Computed values

At the PBEsol level, the polar Pca2₁ phase of HfO2 with 3.12 cat.% Ba and compensating vacancies on 1.56% of O sites ((111) film, -2% biaxial strain, one Hf31BaO63 SQS) (remark: not checked against measurements) shows a lattice constant a of 5.203 Å, a lattice constant b of 4.984 Å and a lattice constant c of 5.032 Å.